DFT results

O-vacancy defect with NH added, near the a-HfO$_2$/a-In$_3$GaZn$_2$O$_8$ heterointerface, at a depth of 0.5 Å in amorphous In$_3$GaZn$_2$O$_8$ from interface 1
functional: r2SCAN meta-GGA
remark: one site in one model; this method missed its lab check
N-H bond length (charge state 0): 1.018 Å
harmonic N-H stretch wavenumber (charge state 0): 3444 cm-1
anharmonic N-H stretch wavenumber (charge state 0): 3286 cm-1
harmonic N-D stretch wavenumber (charge state 0): 2516 cm-1
anharmonic N-D stretch wavenumber (charge state 0): 2432 cm-1

a-SiO$_2$ terminated by OH at an areal density of 4.1 nm⁻², band of the O-H stretch of OH bonded to Si (2 modes per cell) at the reacting site before the step O-H* + Hf(NEtMe)4 → O-Hf(NEtMe)3* + HNEtMe, slab model with a cell area of 1.5 nm²
functional: r2SCAN+rVV10
remark: not checked against measurements; one small patch, and a learned potential made the glass
infrared intensity (per cell, field normal to the surface): 65 km/mol